Computed values

At the r2SCAN+D4 level, Er2SbI2 (P-3m1) shows a shear modulus of 14 GPa and an E of 35 GPa.